Calculated properties

We ran DFT (r2SCAN) on S solute atom at the Σ3 (111) symmetric tilt grain boundary about [1-10] in fcc Cu (most stable interstitial site, one solute atom per 0.66 nm²) (remark: this method missed its lab check) and found that its segregation energy from a substitutional site in bulk Cu (negative if bound) is 1.87 eV.